Simulation summary

a mean-field microkinetic model on RPBE//rev-vdW-DF2 (worse than guessing on published processes) gives molybdenum deposition on the (110) face of molybdenum via thermal ALD half-cycles of Mo(N(CH3)2)4 and CH3CH2OH (doses: 10 Pa for 2 s then 100 Pa for 10 s, with 5 s purges) (remark: this model missed its lab check; the model has no sink for the precursor's carbon, so any that stays limits growth; saturation is unsure, as dense layers rebuild the surface; no growth of Mo, with solid Mo2C favoured; that may be false, as this functional puts deposition too far uphill) a net GPC (Mo, 200 °C) of 0.00 atoms/nm² and a net GPC (Mo, 300 °C) of 0.00 atoms/nm².